Ru(0001) surface with a 1/4 ML p(2×2) oxygen adlayer in hcp hollow sites, surface Ru atom (bonded to H and 9 Ru, and to C of the adsorbate; 1.2 Å below the adsorbate-free surface's top heavy atom) beside intact adsorbed CH3, coverage = 0.99/nm2 by r²SCAN ΔSCF on r²SCAN+rVV10 geometries → Ru 3d5/2 core-level binding energy (CLBE, Fermi-level reference, aligned to one measured peak) 279.63 eV, ruthenium 3d5/2 core-electron binding energy shift (ΔCEBE) from the same level in the substrate -0.37 eV, Ru 3d5/2 initial-state shift vs. the substrate line -0.32 eV, Ru 3d5/2 core-level shift from the substrate line (final-state part only) -0.05 eV